Calculated properties

* Ag₂Li₃ [Immm, no. 71], no spin: DFT-r2SCAN volume 16.1 Å³/atom
* Ca₃H₉Y [Pm3̄m, no. 221]: DFT-PBE density 2.34 g/cm³, cohesive energy 2.84 eV/atom, states at Fermi level 0.06 per eV per atom